With r²SCAN, we obtain for YPdGa (P-62m) a reflectance (450 nm) of 48 %, a reflectance (550 nm) of 45 %, a reflectance (633 nm) of 50 % and a reflectance (650 nm) of 51 %.